Simulation summary

PET-OMAD-S (machine-learned potential) gives hexagonal Ag$_{6}$GaSb (#187) a stiffness matrix element C44 of 4.27 GPa.
DFT-PBE predicts that hexagonal CaCo$_{2}$Ag$_{3}$ (#191) has a largest on-site spin moment of 1.490 μB.